Simulation summary

1. charge-compensated Ba-doped tetragonal Hf$_{0.5}$Zr$_{0.5}$O$_{2}$ (P42/nmc) with Ba on 3.12% of cation sites and vacancies on 1.56% of O sites, in-plane lattice fixed to the polar phase's (111) plane at +2% biaxial strain, most stable orientation of this phase, one Zr$_{16}$Hf$_{15}$BaO$_{63}$ special quasirandom structure: r2SCAN+rVV10 (remark: the tetragonal cell is distorted, and is tetragonal only on average) Born effective charge Z* of Ba (average) 2.79 e, Born effective charge Z* of Hf (average) 5.24 e, Born effective charge Z* of Zr (average) 5.33 e, Born effective charge Z* of O (average) -2.65 e